First-principles data

crystal & space group & theory & CIELAB lightness & redness (a*) & CIELAB b* & C* \\
\hline
La6SeBr8 & R-3 & r2SCAN+rVV10 & 71 & -6 & 10 & 11 \\